Relaxed structures from a DFT study of these cases:
- an O vacancy with added H near the interface of monoclinic HfO2(001) on amorphous SiO2
- an O vacancy near the interface of monoclinic HfO2(001) on amorphous SiO2

They can include metastable forms and reference structures, such as a clean host or a free molecule. Learned potentials proposed many of the starting structures, and made any amorphous part.

A periodic cell (HHf50O177Si39, charge -1), relaxed in r2SCAN:
267
Lattice="11.4649 0 0 0.1224 11.5557 0 0 0 26.6217" pbc="T T T"
O 10.498 1.827 0.12
O 0.536 4.076 0.055
O 2.864 8.638 0.079
O 7.927 8.832 0.126
O 3.452 11.317 0.099
O 1.149 6.731 0.181
O 6.154 4.164 0.31
O 2.776 2.289 0.516
O 9.629 5.289 0.519
O 0.575 9.304 0.501
O 7.447 0.24 0.635
Hf 5.671 11.399 0.718
O 5.429 7.014 0.772
Hf 3.518 6.772 0.966
Hf 9.987 9.004 0.991
Hf 0.782 2.214 1.239
Hf 7.761 4.471 1.257
Hf 9.119 0.769 1.422
Hf 4.728 3.186 1.401
Hf 0.123 5.573 1.584
Hf 2.398 10.081 1.557
O 3.601 4.879 1.746
Hf 6.808 7.974 1.695
O 1.191 0.3 1.789
O 8.306 2.664 1.816
O 5.851 9.72 1.905
O 10.619 7.338 2.004
O 5.465 1.425 2.368
O 10.124 10.667 2.411
O 0.904 3.758 2.546
O 7.735 6.147 2.465
O 3.281 8.341 2.56
O 8.605 8.648 2.741
O 10.812 1.72 2.757
O 6.288 3.995 2.828
O 1.678 6.26 2.802
O 3.848 10.944 2.797
O 3.536 2.831 3.244
O 10.318 5.093 3.226
O 8.135 0.533 3.301
O 1.23 9.711 3.268
O 5.883 7.564 3.511
Hf 7.128 2.268 3.707
Hf 2.604 4.598 3.708
Hf 9.483 6.948 3.73
Hf 0.322 11.532 3.68
Hf 4.827 9.331 3.775
Hf 3.959 1.032 4.055
Hf 1.759 7.913 4.138
Hf 8.654 10.277 4.128
Hf 10.851 3.329 4.168
Hf 6.312 5.664 4.186
O 1.927 0.739 4.432
O 8.845 3.008 4.505
O 4.312 5.374 4.461
O 6.643 10.007 4.478
O 11.216 7.529 4.572
O 5.855 1.286 5.045
O 1.302 3.603 5.098
O 8.213 5.901 5.115
O 10.54 10.524 5.07
O 3.627 8.223 5.151
O 11.14 1.436 5.368
O 6.587 3.743 5.388
O 2.049 6.045 5.404
O 8.943 8.362 5.396
O 4.368 10.693 5.388
O 3.582 1.99 5.925
O 1.345 8.953 5.921
O 10.482 4.349 5.958
O 8.268 11.256 5.958
O 5.946 6.547 6.065
Hf 1.581 1.677 6.327
Hf 6.268 10.918 6.347
Hf 8.464 4.009 6.357
Hf 3.914 6.308 6.38
Hf 10.839 8.577 6.377
Hf 5.308 2.697 6.742
Hf 9.895 0.374 6.756
Hf 0.765 5.004 6.795
Hf 7.681 7.327 6.818
Hf 3.085 9.617 6.772
O 8.951 2.187 7.136
O 4.326 4.465 7.108
O 6.685 9.092 7.127
O 2.139 11.413 7.105
O 11.308 6.806 7.236
O 6.191 0.992 7.68
O 1.636 3.291 7.701
O 3.983 7.917 7.736
O 10.865 10.225 7.689
O 8.557 5.61 7.758
O 0.081 1.217 7.999
O 7.003 3.576 7.982
O 2.432 5.86 8.028
O 4.752 10.462 8.022
O 9.347 8.148 8.066
O 1.968 9.232 8.504
O 8.814 0.037 8.568
O 4.269 2.368 8.579
O 11.136 4.634 8.607
O 6.681 7.027 8.689
Hf 7.878 1.83 8.928
Hf 3.312 4.154 8.991
Hf 5.63 8.771 9.019
Hf 1.059 11.046 8.968
Hf 10.22 6.444 9.082
Hf 4.638 0.538 9.378
Hf 0.13 2.822 9.401
Hf 7.107 5.17 9.418
Hf 2.495 7.485 9.425
Hf 9.401 9.79 9.42
O 2.666 0.165 9.769
O 5.105 4.872 9.768
O 7.373 9.518 9.755
O 9.593 2.411 9.858
O 0.517 6.985 9.931
O 6.562 0.814 10.288
O 1.98 3.149 10.28
O 4.413 7.619 10.262
O 11.259 10.013 10.277
O 8.977 5.306 10.375
O 7.297 3.277 10.538
O 0.411 0.882 10.635
O 2.839 5.538 10.636
O 5.092 10.186 10.727
O 9.649 7.87 10.766
O 2.076 8.795 11.046
O 4.256 1.544 11.15
O 9.012 10.846 11.232
O 11.199 3.805 11.257
O 6.751 6.138 11.451
Hf 9.165 3.557 11.604
Hf 4.74 5.97 11.551
Hf 7.074 10.44 11.585
Hf 2.226 1.117 11.701
Hf 0.123 8.13 11.727
Hf 6.051 2.202 11.815
Hf 1.488 4.539 11.988
Hf 3.47 9.677 12.074
Hf 10.832 11.396 12.099
O 5.043 3.975 12.397
Hf 8.386 7.038 12.395
O 7.412 8.768 12.486
O 1.524 6.759 12.564
O 9.557 1.563 12.768
O 2.546 2.926 12.829
O 11.137 9.643 12.825
O 7.096 0.564 12.922
O 4.109 7.491 12.92
O 7.575 2.985 13.057
O 9.277 4.898 13.096
O 10.475 6.983 13.146
O 0.784 0.748 13.216
O 3.26 5.213 13.346
Si 3.91 3.514 13.512
O 5.178 10.55 13.502
Si 8.181 1.597 13.647
O 4.855 1.849 13.579
O 0.424 4.702 13.634
Si 2.785 6.793 13.593
O 2.371 9.416 13.721
Si 10.548 5.508 13.926
H 5.633 9.888 14.055
Si 4.761 0.441 14.377
O 8.075 6.936 14.373
O 10.482 11.324 14.728
Si 0.053 1.154 14.85
O 3.282 0.344 14.925
O 3.912 3.547 15.098
O 2.374 7.293 15.084
Si 1.887 8.879 15.158
O 8.063 1.563 15.268
O 9.126 9.125 15.386
O 10.385 5.405 15.536
O 0.308 9.003 15.473
O 5.799 0.381 15.597
Si 8.305 7.759 15.725
Si 10.479 9.985 15.672
O 1 0.316 16.013
Si 2.607 11.356 16.23
Si 6.797 1.457 16.295
O 2.681 9.732 16.302
O 6.848 8.065 16.362
O 6.068 2.898 16.48
Si 4.647 3.689 16.501
O 4.816 5.276 16.733
O 9.037 6.979 16.971
Si 10.251 5.919 17.053
O 10.387 10.381 17.256
O 3.238 0.403 17.529
O 0.139 6.684 17.53
O 3.615 3.075 17.569
O 4.609 7.801 17.592
Si 6.115 8.408 17.747
O 7.151 0.878 17.757
Si 4.205 6.251 17.873
O 6.293 9.996 17.889
O 2.625 6.067 18.038
O 10.008 4.759 18.204
Si 3.11 1.779 18.37
Si 1.211 6.429 18.709
Si 7.087 11.129 18.723
O 1.567 1.96 18.77
Si 10.189 10.637 18.824
O 6.67 7.748 19.143
O 4.946 5.761 19.228
O 8.591 10.713 19.179
O 10.845 0.434 19.256
O 4.093 1.683 19.631
O 0.666 5.221 19.647
O 1.395 7.739 19.621
Si 10.71 4.436 19.659
O 10.848 9.445 19.722
Si 0.401 1.55 19.81
O 10.97 2.88 19.997
Si 6.135 6.498 20.024
O 6.092 11.372 19.981
O 7.367 5.502 20.298
Si 0.765 8.973 20.424
O 1.881 10.16 20.424
Si 4.886 0.784 20.695
O 9.799 4.944 20.906
O 1.165 1.021 21.17
O 5.854 1.754 21.536
Si 8.326 5.074 21.529
O 5.464 6.87 21.469
O 3.698 0.037 21.553
Si 2.211 11.279 21.562
O 5.219 4.232 21.965
O 0.509 8.564 21.983
O 7.753 3.655 22.138
Si 6.254 3.052 22.379
Si 5.028 5.738 22.546
O 8.288 6.249 22.67
O 1.715 10.64 22.996
O 3.539 5.853 23.101
Si 0.736 9.364 23.374
O 5.998 5.85 23.837
O 6.071 2.529 23.913
O 10.768 9.829 23.943
Si 7.388 6.626 23.984
O 10.114 0.705 24.348
O 7.096 8.182 24.267
O 11.246 2.975 24.424
O 1.704 4.687 24.352
O 8.269 10.414 24.516
O 3.542 1.435 24.594
Si 3.214 5.189 24.557
O 1.323 8.423 24.561
O 10.705 5.491 24.756
Si 9.799 10.765 24.816
Si 4.814 2.446 24.911
O 4.131 3.9 24.93
Si 0.334 4.355 25.07
Si 11.094 1.604 25.219
O 8.141 6.024 25.288
Si 7.261 9.419 25.319
O 1.13 1.048 25.666
O 3.439 6.233 25.709
O 5.928 10.201 25.735
Si 9.678 6.209 25.773
Si 2.765 1.086 25.981
O 10.125 7.722 25.998
Si 1.366 8.216 26.168
O 5.221 1.837 26.378
O 9.969 10.757 26.432

A periodic cell (HHf50O177Si39, charge -1), relaxed in r2SCAN:
267
Lattice="11.4649 0 0 0.1224 11.5557 0 0 0 26.6217" pbc="T T T"
O 10.495 1.825 0.106
O 0.525 4.076 0.054
O 2.874 8.643 0.099
O 7.929 8.829 0.114
O 3.452 11.32 0.089
O 1.163 6.726 0.204
O 6.155 4.167 0.303
O 2.775 2.292 0.514
O 9.628 5.296 0.514
O 0.579 9.302 0.524
O 7.451 0.242 0.625
Hf 5.674 11.402 0.704
O 5.44 7.01 0.765
Hf 3.53 6.776 0.97
Hf 9.986 9.009 0.99
Hf 0.778 2.222 1.23
Hf 7.76 4.481 1.251
Hf 9.119 0.778 1.414
Hf 4.73 3.193 1.399
Hf 0.12 5.574 1.588
Hf 2.401 10.094 1.561
O 3.599 4.885 1.742
Hf 6.812 7.981 1.688
O 1.185 0.306 1.776
O 8.306 2.674 1.808
O 5.848 9.724 1.892
O 10.618 7.344 2.002
O 5.467 1.433 2.363
O 10.124 10.677 2.404
O 0.904 3.764 2.542
O 7.736 6.157 2.461
O 3.281 8.346 2.566
O 10.807 1.734 2.743
O 8.605 8.66 2.733
O 6.288 4.007 2.821
O 1.671 6.265 2.81
O 3.852 10.958 2.783
O 3.548 2.849 3.243
O 10.313 5.102 3.224
O 8.135 0.546 3.291
O 1.239 9.73 3.277
O 5.885 7.577 3.503
Hf 7.132 2.282 3.699
Hf 2.607 4.611 3.706
Hf 9.482 6.96 3.727
Hf 0.321 11.548 3.67
Hf 4.826 9.342 3.762
Hf 3.962 1.044 4.045
Hf 1.756 7.921 4.137
Hf 8.655 10.291 4.119
Hf 10.852 3.34 4.163
Hf 6.31 5.678 4.182
O 1.925 0.777 4.403
O 8.846 3.022 4.502
O 4.31 5.4 4.452
O 6.644 10.019 4.465
O 11.212 7.542 4.571
O 5.858 1.305 5.038
O 1.302 3.622 5.091
O 8.213 5.918 5.11
O 3.628 8.242 5.146
O 10.54 10.539 5.06
O 11.136 1.453 5.347
O 6.589 3.768 5.376
O 2.049 6.065 5.403
O 8.942 8.381 5.39
O 4.364 10.713 5.361
O 3.583 2 5.921
O 1.344 8.95 5.923
O 8.267 11.281 5.942
O 10.486 4.37 5.953
O 5.945 6.573 6.057
Hf 1.577 1.706 6.304
Hf 6.266 10.938 6.325
Hf 8.467 4.033 6.351
Hf 3.91 6.344 6.377
Hf 10.836 8.605 6.373
Hf 9.891 0.394 6.743
Hf 5.308 2.727 6.728
Hf 0.766 5.037 6.793
Hf 7.681 7.347 6.811
Hf 3.083 9.639 6.754
O 2.097 11.417 7.043
O 8.958 2.211 7.136
O 4.323 4.495 7.086
O 6.703 9.123 7.122
O 11.309 6.84 7.245
O 6.196 1.014 7.669
O 1.633 3.319 7.685
O 8.563 5.635 7.75
O 3.979 7.951 7.73
O 10.866 10.253 7.673
O 0.074 1.253 7.967
O 7.006 3.6 7.966
O 2.432 5.897 8.028
O 4.752 10.496 7.963
O 9.339 8.178 8.073
O 1.981 9.277 8.511
O 8.804 0.052 8.557
O 4.296 2.417 8.564
O 11.137 4.674 8.605
O 6.683 7.05 8.675
Hf 7.878 1.852 8.921
Hf 1.05 11.075 8.92
Hf 3.322 4.196 8.972
Hf 5.619 8.796 8.997
Hf 10.235 6.492 9.086
Hf 4.677 0.562 9.32
Hf 0.136 2.855 9.371
Hf 7.104 5.199 9.399
Hf 9.334 9.811 9.437
Hf 2.501 7.532 9.46
O 2.663 0.296 9.627
O 5.109 4.899 9.753
O 7.335 9.532 9.794
O 9.599 2.411 9.869
O 0.519 7.033 9.962
O 1.987 3.188 10.247
O 4.435 7.622 10.25
O 6.573 0.832 10.28
O 11.229 10.074 10.262
O 8.986 5.332 10.356
O 7.298 3.306 10.513
O 0.413 0.949 10.588
O 2.845 5.569 10.632
O 5.043 10.207 10.614
O 9.668 7.9 10.783
O 4.288 1.558 11.106
O 2.099 8.815 11.078
O 11.213 3.82 11.241
O 8.947 10.87 11.24
O 6.768 6.149 11.442
Hf 2.291 1.151 11.542
Hf 9.177 3.628 11.558
Hf 4.752 5.983 11.55
Hf 6.958 10.454 11.666
Hf 6.077 2.221 11.809
Hf 0.145 8.196 11.759
Hf 1.507 4.56 11.974
Hf 10.775 11.431 11.952
Hf 3.559 9.752 12.109
O 5.046 3.982 12.39
Hf 8.392 7.063 12.399
O 7.441 8.779 12.478
O 1.513 6.78 12.581
O 2.54 2.911 12.776
O 11.095 9.753 12.832
O 7.135 0.627 12.905
O 9.655 1.513 12.889
O 4.096 7.486 12.896
O 7.657 3.013 13.004
O 0.925 0.543 13.108
O 9.309 4.949 13.061
O 10.496 7.041 13.185
O 5.147 10.726 13.181
O 3.247 5.198 13.325
Si 3.916 3.455 13.496
H 1.47 11.298 13.475
Si 8.219 1.627 13.643
O 4.852 1.891 13.571
O 0.43 4.704 13.622
Si 2.798 6.775 13.578
O 2.342 9.528 13.748
Si 10.571 5.541 13.914
Si 4.793 0.377 14.248
O 8.057 6.906 14.373
O 3.331 0.305 14.919
O 3.825 3.539 15.087
O 2.443 7.318 15.066
Si 1.949 8.889 15.175
O 10.48 11.269 15.201
O 8.059 1.624 15.26
O 5.836 0.34 15.482
Si 11.289 1.088 15.474
O 10.392 5.37 15.52
O 0.369 8.941 15.52
O 9.167 8.991 15.527
Si 8.264 7.653 15.768
Si 10.51 9.797 15.905
O 1.116 0.354 16.217
Si 6.757 1.429 16.239
O 2.733 9.73 16.334
Si 2.742 11.351 16.277
O 6.816 7.988 16.39
O 5.988 2.85 16.454
Si 4.582 3.666 16.481
O 4.763 5.253 16.725
O 8.945 6.804 17
Si 10.22 5.823 17.052
O 0.077 6.637 17.535
O 10.497 10.039 17.511
O 3.394 0.403 17.562
O 3.556 3.078 17.575
O 4.572 7.78 17.609
O 7.129 0.841 17.699
Si 6.082 8.378 17.754
Si 4.169 6.229 17.874
O 6.276 9.964 17.879
O 2.585 6.074 18.049
O 10.028 4.638 18.184
Si 3.132 1.768 18.399
Si 1.161 6.411 18.709
Si 7.053 11.118 18.693
O 1.57 1.844 18.769
Si 10.159 10.553 18.989
O 4.921 5.729 19.221
O 6.637 7.729 19.156
O 8.549 10.708 19.196
O 10.822 0.389 19.268
O 1.288 7.739 19.603
O 4.081 1.746 19.689
Si 10.712 4.376 19.659
O 0.65 5.191 19.651
Si 0.403 1.486 19.828
O 6.053 11.389 19.938
O 10.999 2.831 20.016
Si 6.111 6.466 20.019
O 10.755 9.463 20.036
O 7.346 5.472 20.287
Si 0.743 8.928 20.519
O 1.869 10.106 20.461
Si 4.877 0.788 20.704
O 9.781 4.899 20.883
O 1.156 0.969 21.193
O 3.696 0.012 21.544
Si 8.313 5.051 21.515
O 5.447 6.84 21.464
O 5.863 1.716 21.57
Si 2.216 11.237 21.583
O 5.212 4.203 21.973
O 7.749 3.636 22.136
O 0.601 8.46 22.067
Si 6.256 3.032 22.39
Si 5.024 5.713 22.549
O 8.285 6.234 22.649
O 1.737 10.612 23.026
O 3.537 5.838 23.107
Si 0.768 9.332 23.418
O 6.004 5.836 23.831
O 6.081 2.53 23.931
O 10.788 9.809 23.944
Si 7.392 6.62 23.967
O 10.128 0.691 24.332
O 7.096 8.176 24.251
O 11.235 2.977 24.417
O 1.708 4.674 24.362
O 8.285 10.399 24.501
O 3.546 1.442 24.592
Si 3.214 5.187 24.568
O 1.346 8.406 24.606
O 10.713 5.498 24.752
Si 9.813 10.752 24.806
Si 4.818 2.45 24.919
O 4.138 3.904 24.946
Si 0.331 4.352 25.067
Si 11.094 1.602 25.208
O 8.151 6.027 25.272
Si 7.267 9.414 25.304
O 1.132 1.056 25.656
O 3.439 6.241 25.711
O 5.938 10.205 25.719
Si 9.683 6.215 25.767
Si 2.765 1.091 25.977
O 10.135 7.725 25.998
Si 1.376 8.212 26.205
O 5.222 1.836 26.383
O 9.977 10.752 26.423

A periodic cell (Hf50O177Si39, charge +2), relaxed in r2SCAN:
266
Lattice="11.4649 0 0 0.1224 11.5557 0 0 0 26.6217" pbc="T T T"
O 10.493 1.809 0.112
O 0.548 4.046 0.058
O 2.892 8.605 0.112
O 7.944 8.807 0.125
O 3.446 11.28 0.107
O 1.178 6.704 0.209
O 6.14 4.117 0.304
O 2.793 2.25 0.535
O 0.601 9.278 0.528
O 7.458 0.21 0.646
O 9.662 5.263 0.553
Hf 5.684 11.363 0.666
O 5.464 6.95 0.799
Hf 3.546 6.736 0.956
Hf 10.005 8.984 0.975
Hf 0.786 2.198 1.218
Hf 7.755 4.461 1.225
Hf 9.134 0.753 1.401
Hf 4.721 3.15 1.379
Hf 0.141 5.552 1.578
Hf 2.409 10.061 1.561
Hf 6.829 7.963 1.677
O 1.188 0.272 1.797
O 8.302 2.656 1.811
O 3.593 4.848 1.763
O 5.837 9.689 1.895
O 10.645 7.327 2.024
O 5.476 1.418 2.38
O 10.141 10.659 2.426
O 7.761 6.131 2.47
O 0.919 3.74 2.552
O 3.291 8.321 2.593
O 10.817 1.72 2.748
O 8.619 8.641 2.736
O 6.301 3.999 2.821
O 1.68 6.25 2.833
O 3.852 10.935 2.808
O 8.157 0.529 3.306
O 3.556 2.818 3.274
O 10.346 5.088 3.257
O 1.258 9.701 3.322
O 5.915 7.556 3.525
Hf 7.14 2.257 3.667
Hf 2.617 4.579 3.689
Hf 9.501 6.934 3.705
Hf 4.835 9.308 3.748
Hf 0.332 11.519 3.657
Hf 3.974 1.013 4.037
Hf 10.86 3.313 4.145
Hf 1.771 7.889 4.143
Hf 8.675 10.268 4.098
Hf 6.333 5.654 4.152
O 1.937 0.76 4.427
O 8.852 3.017 4.51
O 4.328 5.377 4.461
O 6.655 10.016 4.46
O 11.226 7.525 4.599
O 5.867 1.27 5.051
O 1.304 3.577 5.12
O 8.225 5.888 5.13
O 10.559 10.493 5.085
O 3.647 8.198 5.181
O 11.137 1.422 5.344
O 6.589 3.738 5.385
O 2.056 6.015 5.416
O 8.937 8.346 5.393
O 4.36 10.661 5.38
O 3.601 1.949 5.981
O 10.494 4.341 5.99
O 1.38 8.867 6.026
O 8.286 11.25 5.953
O 5.969 6.53 6.078
Hf 1.587 1.677 6.283
Hf 8.474 4.027 6.33
Hf 3.945 6.31 6.334
Hf 6.284 10.932 6.284
Hf 10.844 8.585 6.354
Hf 9.908 0.383 6.711
Hf 5.338 2.703 6.706
Hf 0.763 5.012 6.768
Hf 7.703 7.314 6.782
Hf 3.122 9.604 6.766
O 2.069 11.338 7.035
O 8.963 2.204 7.134
O 4.328 4.463 7.116
O 6.684 9.08 7.109
O 11.327 6.817 7.282
O 6.219 1.004 7.673
O 1.654 3.316 7.727
O 10.891 10.238 7.701
O 8.578 5.638 7.792
O 4.005 7.887 7.784
O 0.094 1.26 7.954
O 7.015 3.611 7.988
O 2.442 5.874 8.003
O 9.353 8.169 8.05
O 4.77 10.489 7.953
O 8.844 0.072 8.54
O 4.387 2.432 8.632
O 11.2 4.698 8.696
O 6.653 7.024 8.729
O 2.104 9.271 8.747
Hf 7.906 1.853 8.893
Hf 3.318 4.118 8.933
Hf 5.662 8.787 8.925
Hf 1.086 11.063 8.889
Hf 10.239 6.495 9.081
Hf 4.705 0.551 9.284
Hf 0.146 2.831 9.365
Hf 7.101 5.178 9.412
Hf 2.463 7.363 9.359
Hf 9.386 9.82 9.352
O 2.688 0.384 9.54
O 7.389 9.566 9.695
O 5.056 4.939 9.834
O 9.616 2.429 9.888
O 0.53 7.2 10.01
O 6.586 0.838 10.273
O 2.048 3.023 10.303
O 11.285 10.04 10.287
O 8.958 5.357 10.398
O 0.43 0.93 10.531
O 7.299 3.295 10.537
O 4.221 7.763 10.479
O 5.146 10.176 10.523
O 2.726 5.501 10.568
O 9.607 7.921 10.747
O 8.969 10.97 11.125
O 4.308 1.413 11.192
O 11.269 3.719 11.319
Hf 2.294 1.079 11.495
O 6.681 6.1 11.543
Hf 9.207 3.64 11.598
Hf 4.691 5.893 11.617
Hf 7.063 10.499 11.562
Hf 6.115 2.2 11.794
Hf 11.399 8.386 11.759
Hf 10.59 0.056 11.874
O 2.619 10.698 11.851
Hf 1.617 4.397 11.951
Hf 3.986 9.381 11.987
O 1.959 7.953 12.288
Hf 8.327 7.06 12.383
O 7.406 8.775 12.353
O 4.898 3.843 12.464
O 10.873 9.932 12.793
O 7.181 0.684 12.89
O 9.618 1.669 12.85
O 2.522 2.787 12.894
O 7.596 3.097 13.044
O 9.434 5.01 13.048
O 5.345 10.576 13.046
O 3.093 5.592 13.058
O 0.739 0.695 13.156
O 10.47 7.244 13.197
O 4.311 7.692 13.152
O 0.61 5.283 13.368
Si 2.789 7.136 13.477
Si 3.979 3.044 13.58
O 4.802 1.607 13.691
Si 8.213 1.726 13.681
Si 10.629 5.735 13.886
Si 5.032 0.051 14.298
O 8.078 6.954 14.343
O 1.545 9.948 14.296
Si 0.797 11.396 14.534
O 2.209 7.491 14.94
O 3.864 3.663 15.014
O 3.856 11.076 15.037
O 10.749 11.143 15.102
O 8.148 1.691 15.292
O 6.154 0.166 15.421
O 10.559 5.41 15.464
Si 1.544 8.866 15.514
O 8.917 9.179 15.503
O 1.512 0.501 15.772
Si 8.24 7.704 15.757
O 11.462 8.707 15.916
Si 10.293 9.85 16.005
Si 6.85 1.365 16.269
Si 2.877 11.151 16.328
O 5.907 2.689 16.377
O 6.797 7.837 16.436
Si 4.561 3.606 16.48
O 2.409 9.621 16.673
O 4.809 5.155 16.814
O 9.119 6.92 16.889
Si 10.345 5.882 17.02
O 3.459 2.964 17.455
O 0.225 6.617 17.524
O 10.163 10.347 17.513
O 3.466 0.323 17.56
O 7.173 0.799 17.736
O 4.595 7.723 17.654
Si 6.106 8.321 17.802
O 6.346 9.908 17.855
Si 4.229 6.165 17.953
O 2.65 6 18.114
O 10.073 4.721 18.154
Si 3.084 1.691 18.371
O 1.515 1.644 18.7
Si 7.015 11.082 18.747
Si 1.24 6.408 18.764
Si 10.042 10.597 19.097
O 6.673 7.713 19.207
O 4.986 5.691 19.294
O 8.448 10.705 19.416
O 10.723 0.385 19.46
Si 10.734 4.41 19.647
O 1.373 7.764 19.61
O 4.012 1.773 19.67
O 0.666 5.229 19.703
Si 0.379 1.473 19.852
O 11.043 2.861 19.925
O 10.75 9.383 19.908
O 5.9 11.359 19.875
Si 6.164 6.452 20.088
O 7.399 5.463 20.336
Si 0.739 8.943 20.492
O 1.804 10.175 20.459
Si 4.812 0.806 20.688
O 9.808 4.867 20.894
O 1.153 1.04 21.23
O 5.862 1.707 21.504
O 5.5 6.831 21.527
O 3.653 0.049 21.564
Si 8.352 4.999 21.556
Si 2.175 11.277 21.604
O 5.245 4.185 21.982
O 0.57 8.486 22.043
O 7.775 3.575 22.143
Si 6.27 2.99 22.37
Si 5.054 5.683 22.58
O 8.327 6.148 22.726
O 1.703 10.625 23.039
O 3.56 5.803 23.119
Si 0.76 9.323 23.412
O 6.069 2.456 23.901
O 6.015 5.779 23.882
Si 7.407 6.551 24.015
O 10.783 9.767 23.978
O 10.133 0.663 24.34
O 7.132 8.117 24.274
O 11.246 2.95 24.419
O 1.715 4.654 24.365
O 8.283 10.379 24.516
O 3.537 1.386 24.596
Si 3.229 5.138 24.565
O 1.36 8.392 24.598
O 10.713 5.464 24.771
Si 9.813 10.729 24.813
Si 4.817 2.392 24.897
O 4.136 3.845 24.956
Si 0.342 4.324 25.065
Si 11.095 1.579 25.208
Si 7.282 9.369 25.298
O 8.142 5.976 25.355
O 1.129 1.043 25.698
O 3.462 6.181 25.724
O 5.944 10.15 25.724
Si 9.692 6.172 25.794
Si 2.768 1.052 25.984
O 10.144 7.685 26.025
Si 1.394 8.188 26.192
O 5.225 1.781 26.372
O 9.978 10.736 26.44
